[TM] Mo2RuCu (P4mm, #99): calculated band gap E_g = 0.00 eV